DFT results

Cu3AsS4 (P-43m), V substituting for Cu, 1 in 12; r²SCAN; density of electronic states g(E) within roughly 0.4 eV on either side of the Fermi level 0.311 states/eV per atom
Ba3 Cu4 P4 (P-3m1), As_{P} center (3-fold site), 1 of 12 replaced; r²SCAN; a-axis lattice constant 4.100 angstrom; cell length c 16.69 angstrom; avg. dopant–NN distance (3 neighbors) 2.450 angstrom; per-atom volume change ΔV/V_0 0.810 %
Hf2NbC3 (I4/mmm), (001) surface, 20.4 Å film; r²SCAN; density of electronic states g(E) within roughly 0.2 eV on either side of the Fermi level 0.205 states/eV per atom
Au7 Cu2 (P-62m), Zn_{Au} center (12-fold site), 1 of 21 replaced; BEEF-vdW (remark: doubtful); density of electronic states g(E) within roughly 0.4 eV on either side of the Fermi level 0.301 states/eV per atom